First-principles data

At the hybrid DFT (HSE06) level, an O monovacancy adjacent to Si replacing Ga (V<sub>O</sub>–Si<sub>Ga</sub>) in monoclinic gallium sesquioxide (remark: Si_Ga–v_O(+3) has rearranged away from the named sites) shows a binding energy of the complex (positive = bound) for Si<sub>Ga</sub><sup>•</sup> + V<sub>O</sub><sup>••</sup> -> (Si<sub>Ga</sub>–V<sub>O</sub>)<sup>•••</sup> of -0.53 eV.

According to DFT (r2SCAN), an interstitial F atom adjacent to Ti replacing Si (F<sub>i</sub>–Ti<sub>Si</sub>) in 4H-carborundum has a binding energy of the complex (positive = bound) for Ti<sub>Si</sub><sup>×</sup> + F<sub>i</sub><sup>•</sup> -> (Ti<sub>Si</sub>–F<sub>i</sub>)<sup>•</sup> of 1.28 eV and a binding energy of the complex (positive = bound) for Ti<sub>Si</sub><sup>×</sup> + F<sub>i</sub>′ -> (Ti<sub>Si</sub>–F<sub>i</sub>)′ of 0.67 eV.

At the hybrid DFT (HSE06) level, a Ga monovacancy adjacent to Be replacing Ga (V<sub>Ga</sub>–Be<sub>Ga</sub>) in CuAu-I ordered In<sub>0.5</sub>Ga<sub>0.5</sub>As (space group P-4m2, #115) (an ordered alloy) (remark: Be_Ga–v_Ga(0) can rearrange into a lower defect; the host may rearrange around Be_Ga–v_Ga(0); Be_Ga–v_Ga can rearrange into a lower defect; v_Ga can rearrange into a lower defect) shows a binding energy of the complex (positive = bound) for Be<sub>Ga</sub>′ + V<sub>Ga</sub>′ + 2 h⁺ -> (Be<sub>Ga</sub>–V<sub>Ga</sub>)<sup>×</sup> of 0.28 eV.

At the hybrid DFT (HSE06) level, Si replacing Zn adjacent to F replacing O (Si<sub>Zn</sub>–F<sub>O</sub>) in zinc monoxide shows a binding energy of the complex (positive = bound) for F<sub>O</sub><sup>•</sup> + Si<sub>Zn</sub><sup>••</sup> -> (F<sub>O</sub>–Si<sub>Zn</sub>)<sup>•••</sup> of -1.40 eV.

At the hybrid DFT (HSE06) level, an O interstitial adjacent to Ta replacing Zr (O<sub>i</sub>–Ta<sub>Zr</sub>) in m-zirconium(IV) oxide (remark: Ta_Zr–O_i(-2) is lower with its parts further apart) shows a binding energy of the complex (positive = bound) for Ta<sub>Zr</sub><sup>×</sup> + O<sub>i</sub>′′ -> (Ta<sub>Zr</sub>–O<sub>i</sub>)′′ of 0.07 eV.

At the hybrid DFT (HSE06) level, an interstitial H atom adjacent to Ta replacing Hf (H<sub>i</sub>–Ta<sub>Hf</sub>) in ferroelectric orthorhombic hafnium(IV) oxide shows a binding energy of the complex (positive = bound) for Ta<sub>Hf</sub><sup>•</sup> + H<sub>i</sub><sup>•</sup> -> (Ta<sub>Hf</sub>–H<sub>i</sub>)<sup>••</sup> of -0.15 eV, a binding energy of the complex (positive = bound) for Ta<sub>Hf</sub><sup>•</sup> + H<sub>i</sub>′ -> (Ta<sub>Hf</sub>–H<sub>i</sub>)<sup>×</sup> of 0.45 eV, a binding energy of the complex (positive = bound) for Ta<sub>Hf</sub><sup>×</sup> + H<sub>i</sub>′ -> (Ta<sub>Hf</sub>–H<sub>i</sub>)′ of 0.29 eV, a binding energy of the complex (positive = bound) for Ta<sub>Hf</sub>′ + H<sub>i</sub>′ -> (Ta<sub>Hf</sub>–H<sub>i</sub>)′′ of 0.31 eV and a binding energy of the complex (positive = bound) for Ta<sub>Hf</sub>′′ + H<sub>i</sub>′ -> (Ta<sub>Hf</sub>–H<sub>i</sub>)′′′ of 0.48 eV.

According to hybrid DFT (HSE06), Si replacing Al adjacent to O replacing N (Si<sub>Al</sub>–O<sub>N</sub>) in aluminium nitride has a binding energy of the complex (positive = bound) for O<sub>N</sub><sup>•</sup> + Si<sub>Al</sub><sup>•</sup> -> (O<sub>N</sub>–Si<sub>Al</sub>)<sup>••</sup> of -1.11 eV, a binding energy of the complex (positive = bound) for O<sub>N</sub>′ + Si<sub>Al</sub><sup>•</sup> -> (O<sub>N</sub>–Si<sub>Al</sub>)<sup>×</sup> of 1.53 eV and a binding energy of the complex (positive = bound) for O<sub>N</sub>′ + Si<sub>Al</sub><sup>•</sup> + e⁻ -> (O<sub>N</sub>–Si<sub>Al</sub>)′ of 1.56 eV.

According to hybrid DFT (HSE06), La replacing Hf adjacent to Al replacing Zr (La<sub>Hf</sub>–Al<sub>Zr</sub>) in ordered Hf<sub>0.5</sub>Zr<sub>0.5</sub>O<sub>2</sub> (space group Pc, #7) (an ordered alloy) (remark: the host may rearrange around Al_Zr–La_Hf(+2); the host may rearrange around Al_Zr(+1); the host may rearrange around La_Hf(+1)) has a binding energy of the complex (positive = bound) for Al<sub>Zr</sub><sup>•</sup> + La<sub>Hf</sub><sup>•</sup> -> (Al<sub>Zr</sub>–La<sub>Hf</sub>)<sup>••</sup> of 1.34 eV.

According to DFT (r2SCAN), an interstitial K atom adjacent to S replacing O (K<sub>i</sub>–S<sub>O</sub>) in low quartz (silicon(IV) oxide) (remark: S_O–K_i(+1) is lower with its parts further apart) has a binding energy of the complex (positive = bound) for S<sub>O</sub><sup>×</sup> + K<sub>i</sub><sup>•</sup> -> (S<sub>O</sub>–K<sub>i</sub>)<sup>•</sup> of 0.01 eV.

According to PBE0, an interstitial O atom adjacent to an interstitial H atom (O<sub>i</sub>–H<sub>i</sub>) in beta-trisilicon tetranitride (space group P6<sub>3</sub>/m, #176) (remark: the host may rearrange around H_i–O_i(-1); the host may rearrange around O_i(-2)) has a binding energy of the complex (positive = bound) for H<sub>i</sub><sup>•</sup> + O<sub>i</sub>′′ -> (H<sub>i</sub>–O<sub>i</sub>)′ of 2.92 eV.

At the hybrid DFT (HSE06) level, an interstitial H atom adjacent to a Cu monovacancy (H<sub>i</sub>–V<sub>Cu</sub>) in cuprite (red copper oxide) shows a binding energy of the complex (positive = bound) for Fermi level in the middle of the gap of 2.31 eV.

According to DFT (r2SCAN), C on O's site next to Si on In's site in bixbyite In2O3 (space group Ia-3) (remark: C_O–Si_In(+3) has rearranged away from the named sites) has a binding energy of the complex (positive = bound) for C<sub>O</sub><sup>••</sup> + Si<sub>In</sub><sup>•</sup> -> (C<sub>O</sub>–Si<sub>In</sub>)<sup>•••</sup> of 1.10 eV.